First-principles data

At the ωB97X-D3(BJ) level, gaseous Ni(EtCp)(OH) (name: (ethylcyclopentadienyl)(hydroxo)nickel) shows a Hirshfeld charge on the Ni atom of 0.30 e, a Hirshfeld charge on the ethylcyclopentadienyl ligand of -0.03 e, a Hirshfeld charge on the hydroxo ligand of -0.27 e, a Hirshfeld spin population on the Ni atom of 1.48, a Hirshfeld spin population on the ethylcyclopentadienyl ligand of 0.32 and a Hirshfeld spin population on the hydroxo ligand of 0.20.

At the ωB97X-D3(BJ) level, gaseous NiCl2(SMe2)⁺ (doublet, cation of: dichloro(dimethyl sulfide)nickel) (remark: a ground state's spin is unsure) shows a Hirshfeld charge on the Ni atom of 0.37 e, a Hirshfeld charge on each Cl atom of -0.06 e, a Hirshfeld charge on the dimethyl sulfide ligand of 0.74 e, a Hirshfeld spin population on the Ni atom of 1.09, a Hirshfeld spin population on each Cl atom of 0.09 and a Hirshfeld spin population on the dimethyl sulfide ligand of -0.26.

According to ωB97X-D3(BJ), gaseous NiO2⁻ (quartet, anion of: nickel dioxide) (remark: a ground state's spin is unsure) has a Hirshfeld charge on the Ni atom of 0.18 e, a Hirshfeld charge on each O atom of -0.59 e, a Hirshfeld spin population on the Ni atom of 1.77 and a Hirshfeld spin population on each O atom of 0.61.

According to ωB97X-D3(BJ), gaseous Ni(O)H⁺ (triplet, rearranged, cation of: hydridooxonickel) has a Hirshfeld charge on the Ni atom of 0.97 e, a Hirshfeld charge on the O atom of -0.20 e, a Hirshfeld charge on the H atom of 0.23 e, a Hirshfeld spin population on the Ni atom of 1.53, a Hirshfeld spin population on the O atom of 0.45 and a Hirshfeld spin population on the H atom of 0.02.

According to ωB97X-D3(BJ), gaseous Ni(iPr-amd) (name: (N,N'-diisopropylacetamidinato)nickel) has a Hirshfeld charge on the Ni atom of 0.20 e, a Hirshfeld charge on the N,N'-diisopropylacetamidinato ligand of -0.19 e, a Hirshfeld spin population on the Ni atom of 0.93 and a Hirshfeld spin population on the N,N'-diisopropylacetamidinato ligand of 0.06.

According to ωB97X-D3(BJ), gaseous NiMe⁺ (triplet, cation of: methylnickel) has a Hirshfeld charge on the Ni atom of 0.85 e, a Hirshfeld charge on the methyl ligand of 0.15 e, a Hirshfeld spin population on the Ni atom of 1.73 and a Hirshfeld spin population on the methyl ligand of 0.27.